First-principles data

| compound | method | remark | result |
|---|---|---|---|
| ScNi2 (100) (Fd-3m)/KLaO2 (10-14) (R-3m) Schottky contact | r2SCAN+rVV10 with HSE06 band edges | this method failed a lab check: a barrier's change between two metals on one substrate | electron Schottky barrier 1.16 eV; hole Schottky barrier 3.97 eV |
| Al (110) (Fm-3m)/La4O4Se3 (110) (Amm2) Schottky contact, lattice match 2 | r2SCAN+rVV10 with HSE06 band edges | this method failed a lab check: a barrier's change between two metals on one substrate | electron Schottky barrier 0.357 eV; hole Schottky barrier 1.87 eV |
| Au (110) (Fm-3m)/ZnWO4 (010) (P2/c) Schottky contact, lattice match 4 | r2SCAN+rVV10 with HSE06 band edges | this method failed a lab check: a barrier's change between two metals on one substrate | electron Schottky barrier 1.10 eV; hole Schottky barrier 3.25 eV |
| YAg (100) (Pm-3m)/ZrGeO4 (001) (I4_1/a) Schottky contact | r2SCAN+rVV10 with HSE06 band edges | this method failed a lab check: a barrier's change between two metals on one substrate | electron Schottky barrier 0.842 eV; hole Schottky barrier 4.98 eV |
| Ni2Si (100) (Pnma)/In2Se3 (10-10) (P6_1) Schottky contact | r2SCAN+rVV10 with HSE06 band edges | this method failed a lab check: a barrier's change between two metals on one substrate | electron Schottky barrier 0.544 eV; hole Schottky barrier 1.32 eV |
| NbN (100) (Fm-3m)/AgScO2 (01-12) (R-3m) Schottky contact | r2SCAN+rVV10 with HSE06 band edges | this method failed a lab check: a barrier's change between two metals on one substrate | electron Schottky barrier 1.29 eV; hole Schottky barrier 2.23 eV |
| Au (110) (Fm-3m)/BaZnF4 (010) (Cmc2_1) Schottky contact | r2SCAN+rVV10 with HSE06 band edges | this method failed a lab check: a barrier's change between two metals on one substrate | electron Schottky barrier 2.18 eV; hole Schottky barrier 4.99 eV |
| Ir(111) on La2SiO5(100) (X1 oxyorthosilicate structure) | r2SCAN+rVV10 with HSE06 band edges | - | electron Schottky barrier 3.54 eV |